compound  method  remark  result
melt-quenched amorphous germanium-tellurium (43 at.% Ge and 57 at.% Te)  r2SCAN+rVV10  a learned potential made the glass; this method failed its lab check; its conductivities tend to be low  Allen–Feldman thermal conductivity κ_AF at T = 100 K 0.143 W/(m·K); Allen–Feldman thermal conductivity κ_AF at T = 150 K 0.149 W/(m·K); Allen–Feldman thermal conductivity κ_AF at T = 200 K 0.151 W/(m·K); Allen–Feldman thermal conductivity κ_AF at T = 250 K 0.152 W/(m·K); Allen–Feldman thermal conductivity κ_AF at T = 400 K 0.153 W/(m·K); Allen–Feldman thermal conductivity κ_AF at T = 500 K 0.154 W/(m·K)
amorphous Hf54Al46 oxynitride with 44% N  r2SCAN+rVV10  a learned potential made the glass; this method failed its lab check; its conductivities tend to be low  Allen–Feldman thermal conductivity κ_AF at T = 600 K 0.988 W/(m·K)
melt-quenched amorphous Al-Ti-Zr-O (cation ratio Al:Ti:Zr = 59:29:12)  r2SCAN+rVV10  a learned potential made the glass  c_v (harmonic, 500 K) 0.846 kJ/(kg K); c_v (harmonic, 600 K) 0.885 kJ/(kg K)
melt-quenched amorphous Al-Ba-Hf-O (cation ratio Al:Ba:Hf = 69:17:14)  r2SCAN+rVV10  a learned potential made the glass  c_v (harmonic, 100 K) 0.183 kJ/(kg K); c_v (harmonic, 150 K) 0.278 kJ/(kg K); c_v (harmonic, 200 K) 0.358 kJ/(kg K); c_v (harmonic, 250 K) 0.423 kJ/(kg K); c_v (harmonic, 300 K) 0.474 kJ/(kg K); c_v (harmonic, 400 K) 0.544 kJ/(kg K)